formula & space group & theory & shear modulus [GPa] & Young's modulus [GPa] & expt. \\
\hline
Fe6Be7 & R-3m & r2SCAN & 126 & 293 & - \\
Zr2Fe3Si & P63/mmc & PBEsol & 100 & 253 & - \\
Hg3Cd4Te6I2 & P3m1 & r2SCAN & 9 & 25 & - \\
Hf6CrMn3Ga2N2 & Ima2 & r2SCAN & 100 & 243 & - \\
KP3I4 & P21/c & r²SCAN+rVV10 & 5 & 13 & - \\
CuMg4Mo6N12 & P312 & PBEsol & 88 & 234 & - \\
Ti4ON4 & Cmcm & r2SCAN & 145 & 365 & - \\
ThVC2 & P63/mmc & r2SCAN & 131 & 323 & - \\
LiGdCl2 & P63/mmc & r2SCAN & 31 & 75 & - \\
AlWO4 & P-1 & r²SCAN+U & 144 & 362 & - \\
AlPO4 & P42/m & r²SCAN+rVV10 & 20 & 52 & AlPO4 (α-quartz type, P3121): shear modulus 33.02 GPa (298 K, Hill average from single-crystal constants, ultrasonic pulse) \\
Sc2Mn3Ge & Ama2 & r2SCAN & 66 & 152 & - \\
Nb7Fe8Sb8 & F-43m & r2SCAN & 72 & 184 & - \\
NaYVO4 & P-421m & r²SCAN+U & 52 & 136 & - \\
Na2CdOF2 & P4/nmm & r²SCAN+rVV10 & 42 & 108 & - \\
Y2Ru2O7 pyrochlore & - & r2SCAN & 97 & 251 & - \\